{"formula": "Ti₃VSi₈", "sg": "#38", "case": "-1.6% biaxial strain parallel to (001)", "xc": "RPBE", "DOS within ~0.4 eV of E_F [states/eV per atom]": 0.372}